Calculated properties

Crystal  Symmetry  System  Method  Remark  Result
alpha-quartz germanium dioxide  -  Y substitutional on Ge next to an Al substitutional on Ge (YGe–AlGe), defect charge -1, electron spin 1/2, point symmetry ~C1  DD-PBE0 on HSE06 geometries  -  combined contribution of all aluminum atoms to the net spin magnetisation -0.01 electrons; combined contribution of all germanium atoms to the net spin magnetisation 0.00 electrons; combined contribution of all oxygen atoms to the net spin magnetisation 1.01 electrons; combined contribution of all yttrium atoms to the net spin magnetisation 0.00 electrons
AlN (aluminum nitride)  -  O substitutional on N next to a Hf substitutional on Al (ON–HfAl), defect charge +1, electron spin 1/2, point symmetry ~C1  DD-PBE0 on HSE06 geometries  -  combined contribution of all aluminum atoms to the net spin magnetisation 0.32 electrons; combined contribution of all hafnium atoms to the net spin magnetisation 0.34 electrons; combined contribution of all nitrogen atoms to the net spin magnetisation 0.24 electrons; combined contribution of all oxygen atoms to the net spin magnetisation 0.09 electrons
HfZrO4 (HZO)  #7  F substitutional on O next to an Al substitutional on Hf (FO–AlHf), ferroelectric orthorhombic phase with alternating (001) planes of Hf and Zr, q = +1, S = 1/2, at the O site neighboring 2 Hf and 1 Zr at 2.11 Å on average, near-C1 symmetry  DD-PBE0 on HSE06 geometries  a lower, rearranged state exists  combined contribution of all aluminum atoms to the net spin magnetisation -0.01 electrons; combined contribution of all fluorine atoms to the net spin magnetisation 0.00 electrons; combined contribution of all hafnium atoms to the net spin magnetisation -0.01 electrons; combined contribution of all oxygen atoms to the net spin magnetisation 1.02 electrons; combined contribution of all zirconium atoms to the net spin magnetisation -0.01 electrons
α-Al2O3  R-3c  F on O's site next to F on O's site, charge +1, spin 1/2, about C2 symmetry  PBEsol on HSE06 geometries  this charge is never the stable one  combined contribution of all aluminum atoms to the net spin magnetisation 0.49 electrons; combined contribution of all fluorine atoms to the net spin magnetisation 0.24 electrons; combined contribution of all oxygen atoms to the net spin magnetisation 0.27 electrons
monoclinic ZrO2  P21/c  Al on Zr's site next to Si on Zr's site, charge 0, spin 1/2, about C1 symmetry  PBEsol on HSE06 geometries  a lower, rearranged state exists  combined contribution of all aluminum atoms to the net spin magnetisation 0.00 electrons; combined contribution of all oxygen atoms to the net spin magnetisation 1.01 electrons; combined contribution of all silicon atoms to the net spin magnetisation 0.00 electrons; combined contribution of all zirconium atoms to the net spin magnetisation -0.01 electrons
monoclinic hafnium oxide  #14  Nb substitutional on Hf next to an Al substitutional on Hf (NbHf–AlHf), defect charge -1, electron spin 1/2, point symmetry ~C1  PBEsol on HSE06 geometries  -  combined contribution of all aluminum atoms to the net spin magnetisation 0.00 electrons; combined contribution of all hafnium atoms to the net spin magnetisation 0.10 electrons; combined contribution of all niobium atoms to the net spin magnetisation 0.67 electrons; combined contribution of all oxygen atoms to the net spin magnetisation 0.24 electrons